First-principles data

Task: estimate the HSE06@PBE result for 8H-ZnS (P63mc, No. 186) (at 8 GPa).
Answer: calculated Eg (direct) 3.870 eV
When ZnS (8H, P63mc) at ambient pressure is measured, the band gap is 3.83 eV.

Q: What does DFT-LDA give for CeYCo4Si4 (C2/m, No. 12) (ε_biax = -2% in the (001) plane)?
A: The calculated electronic band gap is 0.00 eV.

Q: What does vdW-DF-cx give for TaWAl6 (P4/mmm, No. 123)?
A: The volume per atom is 15.4 Å³ per atom.

Task: estimate the GGA-PBEsol result for Cd2PtZn (P4/mmm, No. 123).
Answer: volume per atom 17.2 Å³ per atom